With transition-state theory on r2SCAN+rVV10, we obtain for bis(ethylcyclopentadienyl)ruthenium adsorbed on a full inhibitor layer of octylphosphonic acid (bound by OctPO3H2 → PC8H18O3* + ½ H2; 5.4 per nm²), less one molecule per cell, on Cu(111) (clean surface) (1.48 nm² cell, gas at 10 Pa) (remark: not checked against measurements; the reference layer relaxed to a lower form; with estimated vibrations) a log10 of the equilibrium site occupancy (fraction of sites) by the intact molecule at 250 °C, neglecting reactions of -10.3. Calculations on tetraisopropoxohafnium adsorbed on a full inhibitor layer of aniline (bound by aniline + OH* → C6H6N* + H2O; 4.2 per nm²), less one molecule per cell, on amorphous HfO2 surface with an OH density of 6.7 nm⁻² (1.19 nm² cell, gas at 10 Pa) with transition-state theory on ωB97M-V//r2SCAN+rVV10 (remark: not checked against measurements; crowded by its periodic images; one patch of a glass that a learned potential made; with estimated vibrations) yield a log10 of the equilibrium site occupancy (fraction of sites) by the intact molecule at 250 °C, neglecting reactions of -4.7.